[r²SCAN with HSE06 band edges] BiTa7O19 [P-6c2, #188], Ta-on-Bi antisite defect (Ta_Bi), optimal growth conditions for forming the defect: defect formation energy at the valence band maximum (q = +1) = -0.15 eV
[r²SCAN+rVV10 with HSE06 band edges] SrIn2Se4 [Fddd, #70], Mn on the In site (Mn_In), lattice site 32h, frac. coords 0.09 0.0 0.95, in the growth limit where the defect forms most readily: defect formation energy at the valence band maximum (q = +2) = 0.55 eV, defect formation energy at the valence band maximum (q = +1) = 0.38 eV, defect formation energy at the valence band maximum (q = 0) = 0.81 eV
[r²SCAN with HSE06 band edges] LaPdSbO6 [P312, #149], Sb-on-Pd antisite defect (Sb_Pd), equilibrated with the crystal's decomposition phases (remark: further charges may be stable): defect formation energy at the valence band maximum (q = 0) = 0.07 eV
[r²SCAN with HSE06 band edges] TiSn3O8 [Immm], interstitial Ti, in the growth that favours it most (remark: further charges may be stable): defect formation energy at the valence band maximum (q = +2) = -1.80 eV
[r²SCAN with HSE06 band edges] Y3ScO6 [Ia-3, #206], Sc-on-Y antisite defect (Sc_Y), optimal growth conditions for forming the defect: defect formation energy at the valence band maximum (q = +1) = -0.59 eV, defect formation energy at the valence band maximum (q = 0) = 0.17 eV
[r²SCAN with HSE06 band edges] SrZr(PO4)2 [P-1, #2], O self-interstitial (O_i), optimal growth conditions for forming the defect: defect formation energy at the valence band maximum (q = +2) = 1.01 eV
[r²SCAN with HSE06 band edges] β-calcium nitride, Mg on the Ca site (Mg_Ca), optimal growth conditions for forming the defect: defect formation energy at the valence band maximum (q = 0) = 0.66 eV
[r²SCAN+rVV10 with HSE06 band edges] CdZn2Te3 [Cc, #9], Gd on the Cd site (Gd_Cd), optimal growth conditions for forming the defect (remark: further charges may be stable): defect formation energy at the valence band maximum (q = +1) = 0.52 eV, defect formation energy at the valence band maximum (q = -1) = 4.36 eV, defect formation energy at the valence band maximum (q = -2) = 7.07 eV
[r²SCAN with HSE06 band edges] Sr6TiO8 [Fm-3m, #225], Cl on the O site (Cl_O), 24e site at (0.2, 0, 0), most favorable growth conditions for the defect (remark: further charges may be stable): defect formation energy at the valence band maximum (q = 0) = -0.01 eV
[r²SCAN with HSE06 band edges] 6H-Ba4Ta2O9 [P63/m, #176], W on the Ta site (W_Ta), optimal growth conditions for forming the defect (remark: further charges may be stable): defect formation energy at the valence band maximum (q = +1) = -3.22 eV, defect formation energy at the valence band maximum (q = 0) = 0.97 eV, defect formation energy at the valence band maximum (q = -1) = 5.61 eV
[r²SCAN with HSE06 band edges] SrAl2GeO6 [C2/c, #15], Ni on the Al site (Ni_Al), optimal growth conditions for forming the defect: defect formation energy at the valence band maximum (q = +1) = 0.38 eV, defect formation energy at the valence band maximum (q = 0) = 1.29 eV
[r²SCAN with HSE06 band edges] MgZn4O5 [P3m1], Cl on O's site, site 1b at 1/3 2/3 0.82, in the growth that favours it most (remark: further charges may be stable): defect formation energy at the valence band maximum (q = 0) = 0.91 eV
[r²SCAN with HSE06 band edges] indium gallium zinc oxide [R3m, #160], Bi on the Ga site (Bi_Ga), optimal growth conditions for forming the defect (remark: further charges may be stable): defect formation energy at the valence band maximum (q = +2) = -1.12 eV, defect formation energy at the valence band maximum (q = +1) = 0.02 eV
[r²SCAN with HSE06 band edges] calcium metavanadate [C2/m, #12], vanadium-on-Ca antisite defect, optimal growth conditions for forming the defect: defect formation energy at the valence band maximum (q = 0) = 0.88 eV
[r²SCAN with HSE06 band edges] zeta-niobium pentoxide, Ti on the Nb site (Ti_Nb), optimal growth conditions for forming the defect: defect formation energy at the valence band maximum (q = +3) = -1.33 eV, defect formation energy at the valence band maximum (q = +2) = -0.41 eV, defect formation energy at the valence band maximum (q = 0) = 2.10 eV, defect formation energy at the valence band maximum (q = -1) = 2.96 eV
[r²SCAN+rVV10 with HSE06 band edges] C6H6N4O3Pb [P-1], Cl on O's site, site 2i at 0.21 0.11 0.02, in equilibrium with the phases into which the crystal would decompose (remark: further charges may be stable): defect formation energy at the valence band maximum (q = +1) = -0.51 eV
[r²SCAN with HSE06 band edges] Sr3O(CO4) [I4/mcm, #140], N on the O site (N_O), crystallographic site 16l, frac. coords. 0.12 0.62 0.33, growth regime where the defect forms most easily: defect formation energy at the valence band maximum (q = +2) = 0.13 eV
[r²SCAN with HSE06 band edges] SrNiF6 [R-3m, #166], Mn on the Ni site (Mn_Ni), optimal growth conditions for forming the defect: defect formation energy at the valence band maximum (q = +3) = -1.02 eV
[r²SCAN with HSE06 band edges] monoclinic AlNbO4 [C2/m], Ti on Nb's site, in the growth that favours it most (remark: further charges may be stable): defect formation energy at the valence band maximum (q = 0) = 1.54 eV, defect formation energy at the valence band maximum (q = -1) = 2.98 eV
[r²SCAN with HSE06 band edges] calcium indate [Fd-3m, #227], Pm on the Ca site (Pm_Ca), optimal growth conditions for forming the defect (remark: further charges may be stable): defect formation energy at the valence band maximum (q = 0) = 0.89 eV
[r²SCAN with HSE06 band edges] BaLa2PtO5 [P4/mbm], Gd on La's site, in the growth that favours it most (remark: further charges may be stable): defect formation energy at the valence band maximum (q = 0) = 0.18 eV
[r²SCAN with HSE06 band edges] delta-uranium trioxide, W on the U site (W_U), equilibrated with the crystal's decomposition phases (remark: further charges may be stable; The perfect crystal gains by a distortion that a defect or a carrier set off in another calculation, so it is probably unstable at 0 K, and these numbers are for the undistorted form): defect formation energy at the valence band maximum (q = +3) = -2.45 eV, defect formation energy at the valence band maximum (q = +2) = -1.47 eV, defect formation energy at the valence band maximum (q = +1) = -0.52 eV, defect formation energy at the valence band maximum (q = 0) = 0.74 eV
[r²SCAN with HSE06 band edges] HfTi3O8 [P-1, #2], Nb on the Hf site (Nb_Hf), optimal growth conditions for forming the defect (remark: further charges may be stable): defect formation energy at the valence band maximum (q = +1) = -3.48 eV
[r²SCAN with HSE06 band edges] TiSn2O4 [P42/mbc, #135], interstitial H atom (H_i), optimal growth conditions for forming the defect: defect formation energy at the valence band maximum (q = +1) = -0.02 eV
[r²SCAN with HSE06 band edges] B1 magnesium oxide, B on the Mg site (B_Mg), optimal growth conditions for forming the defect: defect formation energy at the valence band maximum (q = +1) = -0.94 eV
[r²SCAN with HSE06 band edges] Ba2HfTiO6 [P4mm], Hf on Ba's site, in the growth that favours it most (remark: further charges may be stable): defect formation energy at the valence band maximum (q = +1) = -0.46 eV
[r²SCAN with HSE06 band edges] ZnTi(BO3)2 [P21/c], Al on Ti's site, in the growth that favours it most (remark: further charges may be stable): defect formation energy at the valence band maximum (q = 0) = 1.38 eV
[r²SCAN with HSE06 band edges] zinc diselenite [Pbcn, #60], Al on the Zn site (Al_Zn), equilibrated with the crystal's decomposition phases: defect formation energy at the valence band maximum (q = +1) = -1.25 eV
[r²SCAN with HSE06 band edges] hafnium titanate [I41/a, #88], Nb on the Ti site (Nb_Ti), optimal growth conditions for forming the defect (remark: further charges may be stable): defect formation energy at the valence band maximum (q = +1) = -3.37 eV, defect formation energy at the valence band maximum (q = 0) = 0.77 eV, defect formation energy at the valence band maximum (q = -1) = 6.60 eV
[r²SCAN with HSE06 band edges] Dy2OS2 [P21/c, #14], S-on-O antisite defect (S_O), optimal growth conditions for forming the defect: defect formation energy at the valence band maximum (q = +2) = 0.33 eV
[r²SCAN with HSE06 band edges] baddeleyite-type niobium oxynitride, S on the N site (S_N), equilibrated with the crystal's decomposition phases (remark: further charges may be stable): defect formation energy at the valence band maximum (q = +1) = 0.64 eV
[r²SCAN with HSE06 band edges] CaAg2O4 [I41/a], interstitial Ag, in equilibrium with the phases into which the crystal would decompose (remark: further charges may be stable): defect formation energy at the valence band maximum (q = +3) = -0.45 eV, defect formation energy at the valence band maximum (q = +2) = 0.11 eV